Computed values

## gas-phase dissociative electron attachment e⁻ + HfCl(OMe)2 → Hf(OMe)2 + Cl⁻
r2SCAN-D4//ωB97X-D3(BJ) results
remark: not checked against measurements
thermochemical onset at 0 K: 2.05 eV

## gas-phase electron-impact dissociative ionization MnS + e⁻ → S⁺ + Mn + 2e⁻
PBE0-D3(BJ)//ωB97X-D3(BJ) results
remark: not checked against measurements
thermochemical onset at 0 K: 13.62 eV

## the gas-phase dissociative electron attachment e⁻ + SiH(NHtBu) → Si(NHtBu) + H⁻
PBE0-D3(BJ)//ωB97X-D3(BJ) results
remark: not checked against measurements
thermochemical onset at 0 K: 2.47 eV

## the gas-phase dissociative electron attachment e⁻ + W(CO)4(NH3) → W(CO)4⁻ + NH3
ωB97M-V//ωB97X-D3(BJ) results
remark: not checked against measurements
thermochemical onset at 0 K: -0.34 eV

## gas-phase ion-pair process e⁻ + P(NCO)3 → P(NCO)2⁺ + NCO⁻ + e⁻
ωB97M-V//ωB97X-D3(BJ) results
remark: not checked against measurements
thermochemical onset at 0 K: 7.84 eV

## gas-phase dissociative electron attachment e⁻ + Hf(OMe)4(AsH3) → Hf(OMe)3(AsH3) + OCH3⁻
B2GP-PLYP-D3(BJ)//ωB97X-D3(BJ) results
remark: not checked against measurements
thermochemical onset at 0 K: 3.63 eV

## dissociative attachment process e + CoCl2(C2H4) → Cl + CoCl(C2H4)⁻ in the gas phase
PBE0-D3(BJ)//ωB97X-D3(BJ) results
remark: not checked against measurements
thermochemical onset at 0 K: 2.18 eV

## gas-phase reaction e + Hf(O)H2 → HfH2 + O⁺ + 2e
PBE0-D3(BJ)//ωB97X-D3(BJ) results
remark: not checked against measurements
thermochemical onset at 0 K: 21.61 eV

## gas-phase ion-pair formation e⁻ + InMe2(OAc) → InMe(OAc)⁺ + CH3⁻ + e⁻
B2GP-PLYP-D3(BJ)//ωB97X-D3(BJ) results
remark: not checked against measurements
thermochemical onset at 0 K: 9.24 eV

## gas-phase dissociative electron attachment e⁻ + Sc(SiMe3)Cl2 → Sc(SiMe3)Cl⁻ + Cl
ωB97M-V//ωB97X-D3(BJ) results
remark: not checked against measurements; a ground state's spin is unsure; spin-contaminated
thermochemical onset at 0 K: 4.07 eV

## the gas-phase dissociative electron attachment e⁻ + Si(NHSiMe3) → Si⁻ + NHSiMe3
ωB97M-V//ωB97X-D3(BJ) results
remark: not checked against measurements
thermochemical onset at 0 K: 3.35 eV

## the gas-phase dissociative electron attachment e⁻ + IrO2I → IrO2 + I⁻
B2GP-PLYP-D3(BJ)//ωB97X-D3(BJ) results
remark: not checked against measurements
thermochemical onset at 0 K: -0.16 eV